{"compound": "β-CaB2H8", "space_group": "P4_2/m, No. 84", "system": "aluminum atom occupying a boron lattice site (Al_B), 1 in 8", "method": "HSE06", "computed widest gap near the Fermi level [eV]": 5.957, "computed gap between filled and empty levels [eV]": 5.957}
{"compound": "Cs2LiCoC6N6", "space_group": "Fm-3m, No. 225", "system": "neutral antisite nitrogen on the carbon sublattice (N_C), 32-atom cell, from the pure elements", "method": "r2SCAN", "defect formation energy [eV]": 0.34}
{"compound": "(110) TiNb surface", "space_group": "I4/mmm, No. 139", "system": "8.2 Å film", "method": "r²SCAN+SOC", "density of states within about 0.2 eV of the Fermi level [states/eV per atom]": 1.307}
{"compound": "(001) Rh2MoO6 surface", "space_group": "P4_2/mnm, No. 136", "system": "13.5 Å film", "method": "PBEsol+DMFT", "largest lasting moment of a d shell in the paramagnet [μB]": 0.053, "largest instantaneous moment of a d shell [μB]": 1.542}